{"compound": "AgLi5AlSn", "space_group": "R3m, no. 160", "method": "GGA-PBEsol", "density of states within about 0.2 eV of the Fermi level [states/eV per atom]": 0.326}